Crystal	Case	Method	Remark	Result
surface-hydroxylated (0001) α-Al₂O₃ (areal density of bridging OH = 15.3 nm⁻²)	F atom (bonded to Nb; accepting an H bond from O; one of 5 alike) of intact adsorbed NbF5, surface coverage 0.73 nm⁻²	r2SCAN ΔSCF on r2SCAN+rVV10 geometries	not checked against measurements; a bond of the surface opens; less sure, as electrons probably drifted into a level that the hole pulls down	F 1s core-level shift vs. the mean of the 5 F atoms bonded to Nb in gas-phase NbF₅ -2.87 eV; screening contribution to the F 1s CLS with respect to F bonded to Nb in NbF₅(g), averaged over 5 such reference atoms -1.11 eV
clean m-HfO₂(001)	F atom (bonded to 2 Hf of the surface; F-surface Hf 2.08 to 2.16 Å) of reacted hexafluorobutadiene (split into C4F4 (on Hf and O) and 2 × F (on Hf)), surface coverage 0.95 nm⁻²	HSE06 ΔSCF on r2SCAN+rVV10 geometries	not checked against measurements; the surface is metastable, as it has a lower form; other products may be lower	EB(F 1s) minus EB of F bonded to C in gaseous C₄F₆ (F–C 1.31 Å) -4.65 eV